Experiment gives ZnO (F-43m) a band gap of 3.27 eV (zinc blende). According to HSE06, ZnO [F-43m] has a computed band gap of 2.4 eV.